Computed values

ωB97M-V//r²SCAN+rVV10 predicts that Mo(NMe2)4 adsorbed on α-cristobalite SiO2(101) with 4.9 single silanols per nm² (adsorbed as the whole molecule, 0.61 per square nanometre) (remark: the same calculation in r2SCAN+rVV10 missed its lab check) has an adsorption energy (negative if bound) of -0.91 eV.